[transition-state theory on rev-vdW-DF2//r²SCAN+rVV10 (no better than guessing on published processes)] bare TiN(100) versus amorphous Si3N4 with 4.3 NH2 and 4.3 NH per nm², initial uptake of bis(cyclopentadienyl)ruthenium after the inhibitor trimethoxy(propyl)silane (100 Pa; a layer with a one-molecule gap in each cell wherever it stays), precursor at 10 Pa (remark: this method missed its lab check on sticking probabilities; first steps on ideal surfaces, not a film's selectivity; one patch of a glass that a learned potential made; the limits are for a further step that takes 1 s or no time; the slab has a lower form; this approach missed its lab check on selectivity): lower-bound estimate of the decadic logarithm of the uptake-rate ratio of TiN(100) to Si3N4 at 150 °C = 11.9, lower-bound estimate of the decadic logarithm of the uptake-rate ratio of TiN(100) to Si3N4 at 250 °C = 9.8, lower-bound estimate of the decadic logarithm of the uptake-rate ratio of TiN(100) to Si3N4 at 350 °C = 8.4, upper limit of lg(R_TiN(100)/R_Si3N4) at T = 150 °C = 16.9, upper limit of lg(R_TiN(100)/R_Si3N4) at T = 250 °C = 13.9, upper limit of lg(R_TiN(100)/R_Si3N4) at T = 350 °C = 11.8